Calculated properties

Compound	Symmetry	Theory	Cell volume per atom [A^3/atom]
Zn2PBr	I-42d	mBEEF	24.3
Mg2NiPdO6	R3	MACE-MPA-0 (machine-learned potential)	10.3
V3Fe2	P4/mmm	DFT-PBEsol	11.7
HfRh3Ge2	P6_3/mmc	PET-MAD-S 1.6 (machine-learned potential)	15.2
Pd2SnPbF12	R-3m	hybrid DFT (HSE06)	13.5
Y2Sc2CSn2	I4/mmm	DFT (r2SCAN)	23.1
Zr3RuLi2	P4/mmm	DFT (r2SCAN)	18.3
neptunium triiodide	Cmcm	rVV10	38.0
CaTaNbRu3	I4/mmm	HSE12s	17.0
NbFe3Ga2	P-3m1	DFT-PBEsol	12.2
TiCrAs	P-62m	DFT (r2SCAN)	13.9
Sn2Zr3Se8	C2/m	DFT-PBEsol	26.9
Ta2Mn3Ni	P6_3/mmc	hybrid DFT (HSE06)	12.7
Mg2ZnS2Se	Cmc2_1	DFT (r2SCAN)	22.7
Sc4AsSe4	I4/m	HISS	22.2
Cu3NiAl4	P4/mmm	DFT (r2SCAN)	12.6